| Formula | Space group | Method | Largest atomic moment [μB] | Magnetisation [T] | Size of the spin polarisation at Fermi level [%] | Lead of parallel spins over the best other order [meV per magnetic atom] |
|---|---|---|---|---|---|---|
| Bi1 Mn2 Sb1 | #194 | r²SCAN | 4.15 | 1.00 | 55 | 56.6 |